First-principles data

## Ru2CuAl3 (space group Cmmm)
DFT-r2SCAN results
calculated VBM–CBM gap: 0.0 eV

## Bi3MgZn2O8 (space group P-1)
DFT-r2SCAN results
stiffness coefficient c24: -5.2 GPa
stiffness coefficient c25: 1.2 GPa
stiffness coefficient c26: -9.2 GPa
stiffness coefficient c34: -13.1 GPa
stiffness coefficient c35: 29.1 GPa
stiffness coefficient c36: -1.5 GPa

## Tl2CuBr3Cl (space group Immm)
DFT-HSE06 results
largest absolute integrated magnetization in any Cu atomic sphere: 0.59 Bohr magnetons

## Y3ScCu4 (space group P4/mmm)
DFT-r2SCAN results
ħω_p: 4.85 eV
v_F,rms: 5.65 ×10⁵ m/s
ρλ: 12.0 ×10⁻¹⁶ Ω m²
lowest plasma frequency ω_p: 4.10 eV
highest plasma frequency ω_p in any direction: 5.18 eV
ρλ product along the best axis: 10.5 ×10⁻¹⁶ Ω m²

## CaLa6Rh4 (space group P1)
DFT-r2SCAN results
DOS(E_F): 0.66 per eV per atom

## CsRb2Cu2Cl6 (space group C2/m)
r²SCAN+U+rVV10 results
shortest Cu–Cl distance: 2.23 angstrom
shortest Rb–Cl distance: 3.25 angstrom
shortest Cs–Cl distance: 3.46 angstrom

## LaNbO4 (space group I41/amd)
DFT-r2SCAN results
electron eff. mass (ab plane): 1.3 mₑ
c-axis electron effective mass: 0.96 mₑ

## Mg14ZnNiO16 (space group P4/mmm)
r²SCAN+U results
E above hull: 7 meV atom⁻¹
ρ_calc: 4.02 g/cm^3

## LiSrBrCl2 (space group P21/m)
r²SCAN+rVV10 results
abs(C_Q) for Sr: 11.8 MHz
highest nuclear quadrupole resonance frequency of strontium: 1.95 MHz
EFG V_zz (Br): -1.43 ×10²¹ V/m²
asymmetry parameter of the electric field gradient at Br: 0.83
abs(C_Q) for Br: 10.7 MHz
highest nuclear quadrupole resonance frequency of bromine: 5.93 MHz

## C9H16O5Si2 (space group C2/c)
r²SCAN+rVV10 results
bulk modulus B: 12 GPa

## Sc3HfTi2N6 (space group C2/m)
DFT-r2SCAN results
ħω_p: 5.49 eV
v_F,rms: 6.39 ×10⁵ m/s
ρλ: 10.8 ×10⁻¹⁶ Ω m²
lowest plasma frequency ω_p: 5.43 eV
highest plasma frequency ω_p in any direction: 5.56 eV
ρλ product along the best axis: 10.7 ×10⁻¹⁶ Ω m²

## PdPtAl (space group Pnma)
DFT-r2SCAN results
average partial charge on palladium by Bader partitioning: -0.80 e
average partial charge on platinum by Bader partitioning: -1.28 e
average partial charge on aluminum by Bader partitioning: 2.08 e

## Ru5Ga6 (space group Immm)
DFT-r2SCAN results
ħω_p: 4.25 eV
v_F,rms: 3.96 ×10⁵ m/s
ρλ: 12.5 ×10⁻¹⁶ Ω m²
lowest plasma frequency ω_p: 3.63 eV
highest plasma frequency ω_p in any direction: 5.18 eV
ρλ product along the best axis: 9.36 ×10⁻¹⁶ Ω m²

## Cs2Cu3ZnF12 (space group R-3m)
DFT-r2SCAN results
EFG V_zz (Cs): -0.89 ×10²¹ V/m²
asymmetry parameter of the electric field gradient at Cs: 0.01
abs(C_Q) for Cs: 0.074 MHz
highest nuclear quadrupole resonance frequency of cesium: 0.016 MHz
EFG V_zz (Cu): -9.37 ×10²¹ V/m²
asymmetry parameter of the electric field gradient at Cu: 0.09

## AgF (space group P63/mcm)
DFT-r2SCAN results
mean Ag Bader volume: 17.5 Å³
mean F Bader volume: 14.1 Å³

## FeCo2Pt9 (space group P4/mmm)
DFT-r2SCAN results
mean Fe Bader volume: 9.4 Å³
mean Co Bader volume: 9.8 Å³
mean Pt Bader volume: 16.2 Å³

## K4NpS5 (space group I4/m)
r²SCAN+rVV10 shifted to the HSE06 gap results
RI (long-wavelength limit): 2.31
ε_inf: 5.35
index of refraction at 589 nm: 2.69
Δn (long-wavelength limit): 0.058
birefringence at 589 nm: 0.881
direct-transition absorption onset at α = 1 × 10⁴ cm⁻¹: 1.78 eV

## Sr2Pt2In (space group Immm)
DFT-r2SCAN results
bare Drude plasma energy: 4.04 eV
lowest unscreened intraband plasma energy over electric-field directions: 2.67 eV
lowest plasmon frequency: 10.97 eV
plasmonic figure of merit −ε′/ε″ at 633 nm: 0.20
solar absorptance α_s (opaque): 44 %
visible light transmission (VLT) through a 10 nm film: 41 %

## LiMg(NH3)2(BH4)3 (space group P6_3/m)
DFT-r2SCAN results
stiffness coefficient c11: 33.4 GPa
stiffness coefficient c12: 13.4 GPa
stiffness coefficient c13: 8.6 GPa
stiffness coefficient c33: 31.7 GPa
stiffness coefficient c44: 7.2 GPa

## K2Zn(SO4)2·6H2O (space group P2_1/c)
DFT-r2SCAN results
stiffness coefficient c44: 10.4 GPa
stiffness coefficient c55: 16.6 GPa
stiffness coefficient c66: 9.6 GPa
stiffness coefficient c15: -5.4 GPa
stiffness coefficient c25: 0.7 GPa
stiffness coefficient c35: -1.3 GPa

## Ce2PrNd3N6 (space group C2/m)
DFT-r2SCAN results
formation enthalpy: -1.6 eV per atom

## KIrH2Cl8 (space group P-1)
r²SCAN+rVV10 results
mean K Bader volume: 22.1 Å³
mean Ir Bader volume: 13.4 Å³
mean H Bader volume: 3.4 Å³
mean Cl Bader volume: 27.9 Å³

## LaYPtZn (space group Amm2)
DFT-r2SCAN results
reflectance at 450 nm: 43 %
reflectance at 550 nm: 52 %
reflectance at 633 nm: 63 %
reflectance at 650 nm: 64 %

## MgPd2Zn2 (space group P4/mbm)
DFT-r2SCAN results
reflectance at 450 nm: 54 %
reflectance at 550 nm: 57 %
reflectance at 633 nm: 57 %
reflectance at 650 nm: 58 %